First-principles data

Task: estimate the DFT-PBEsol result for the band of the Si-O stretch of OH bonded to Si (mixed with the motion of the slab's own bonds; the higher in wavenumber of 2 such; one mode per cell) at the reacting site after the step O-H* + SiH3(NiPr2) → O-SiH3* + HNiPr2 on Q³ α-cristobalite SiO2(101) surface (4.9 SiOH nm⁻²) (1.6 nm² per periodic cell) (remark: such values missed their lab check in r2SCAN+rVV10; another conformer than in r2SCAN+rVV10; the product may have lower forms).
Answer: harmonic frequency ω 962 cm-1